Simulation summary

HSE06 on r²SCAN geometries run on amorphous Ga2O3, Ga atom (bonded to 4 O; 3.37 Å from the defect) at interstitial H (charge +1; as a hydroxyl; nearest metals Ga at 2.4 Å, Ga at 2.4 Å, Ga at 2.6 Å, Ga at 2.7 Å and Ga at 3.4 Å) (remark: such values missed their lab check; a learned potential made the glass) finished: ⁷¹Ga QCC (C_Q) = 21.6 MHz